DFT results

Within SevenNet-0 (machine-learned potential), Y3P2Bi (space group P-3m1) (under 4 GPa) is found to have a volume of 24.0 Å^3/atom.
Within r2SCAN+rVV10, Ta7Co (space group Im-3m) (on the lattice of V7Co) is found to have a net magnetization of 0.03 Bohr magnetons per atom.
Within DFT (PBEsol), TlMnOSe (space group P4/nmm) is found to have a ΔE_f of -0.53 eV per atom.
Y2CuAgO4 (space group P-6m2) was studied in evGW0@r2SCAN, where its calculated VBM–CBM gap equals 3.56 eV.
Ga3Al2P4Sb (space group Imm2) was studied in DFT (PBEsol) (remark: doubtful), where its harmonic mean of the directional hole effective masses equals 0.368 m_0.
LiMnZrS4 (space group Imma) was studied in PET-OMat-S (machine-learned potential) (remark: doubtful: it relaxed to a cell whose proportions differ from the given one's by over 8%), where its volume equals 20.5 Å^3/atom.
Within PET-OMat-S (machine-learned potential), Pu2Ir (space group P-62m) is found to have a ΔE_f of -0.47 eV per atom.
Within HSE06 hybrid DFT, CoGe2 (space group P42/mnm) (+1% biaxial strain in the (001) plane) is found to have a calculated VBM–CBM gap of 0.00 eV. Experimentally, unstrained CoGe2 (phase not stated) has a band gap of 0 eV (metallic, no gap).
Hf6CN5 (space group C2/m) (-2.4% strain along the [010] axis, no transverse cell relaxation) was studied in MACE-MPA-0 (machine-learned potential), where its strain-induced change in total energy equals 10.75 meV per atom and its σ (uniaxial, tension positive) equals -12.65 GPa.
Ag6SbPTe6 (space group R3m) was studied in r2SCAN meta-GGA, where its volumetric mass density equals 6.455 g/cc, its mean nearest-neighbour (NN) spacing equals 2.725 angstrom, its unit cell dimension a equals 12.27 angstrom, its lattice constant c equals 9.265 angstrom and its avg. NN distance at the Te site (4 neighbors) equals 2.811 angstrom.
Sr4CrFeO6 (space group C2/m) (under uniaxial strain of -1.6% in the [001] direction) was studied in r2SCAN meta-GGA, where its net magnetization equals 0.00 Bohr magnetons per atom.
Within r2SCAN meta-GGA, FeSnAl (space group I4mm) is found to have a volume of 15.5 Å^3/atom.